DFT results

We ran HSE on the (11-20) surface plane of Na₂ThF₆ (P-31m, no. 162) (8.4 Å thick layer) and found that its CBM depth below vacuum is 1.30 eV.

We ran GGA-PBEsol on the (010) surface plane of lithium azide (LiN₃) (6.6 Å thick layer) and found that its CBM depth below vacuum is 2.00 eV.

We ran r²SCAN on the (010) surface of In2AlNP2 (Imm2) (5.9 Å film) and found that its CBM depth below vacuum is 4.41 eV.

We ran GGA-PBEsol on the (100) surface plane of Cu₂GeSeTe₂ (Imm2, no. 44) (4.2 Å thick layer) and found that its CBM depth below vacuum is 4.06 eV.

We ran r²SCAN on a free-standing 2D crystal of VOF₃ (P2₁/c, no. 14) (2-layer) and found that its CBM depth below vacuum is 6.42 eV.

We ran r²SCAN on a film, in (110) orientation, of SrCaMgP₂ (thickness: approx. 8 Å, indexing: ordered cell, substitution: Hg for outermost Ca) and found that its CBM depth below vacuum is 2.86 eV.

When the (001) surface plane of SrTlO₂Br (P2₁/m, no. 11) (16.4 Å thick layer) is calculated with WC, the CBM depth below vacuum is 3.16 eV.

When the (101) surface plane of ordered Rb₂S₀.₅Se₀.₅ (P4/mmm, no. 123) (13.5 Å thick layer) is calculated with HSE, the CBM depth below vacuum is 0.93 eV.

When a free-standing 2D crystal of Bi₂SSeI₂ (Pm, no. 6) (3-layer) is calculated with HSE06+D3 (remark: doubtful), the CBM depth below vacuum is 4.37 eV.

When the (001) surface plane of PtS₂ (Fd-3m, no. 227) (10.0 Å thick layer) is calculated with HSE, the CBM depth below vacuum is 5.12 eV.

When a free-standing 2D crystal of SiS (Cmc2₁, no. 36) (2-layer) is calculated with r²SCAN, the CBM depth below vacuum is 4.70 eV.

We ran r²SCAN on the (001) surface of VSnS4 (P21/c) (9.3 Å film) (remark: doubtful) and found that its CBM depth below vacuum is 4.95 eV.

We ran GGA-PBEsol on the (100) surface plane of SnHg₃S₄ (I-42m, no. 121) (6.0 Å thick layer) and found that its CBM depth below vacuum is 4.13 eV.

We ran r²SCAN on the (010) surface plane of honeycomb layered Na₃SbCo₂O₆ (4.5 Å thick layer) (remark: doubtful: the run may have ended in a false, metastable or unconverged electronic or spin state) and found that its CBM depth below vacuum is 3.06 eV.

When the (11-20) surface of CsRbPtC2 (P3m1) (11.0 Å film) is calculated with HSE, the CBM depth below vacuum is 0.99 eV.

When the (100) surface plane of ordered Cd₀.₆Zn₀.₄S (C2, no. 5) (4.5 Å thick layer) is calculated with DFT-LDA, the CBM depth below vacuum is 4.22 eV.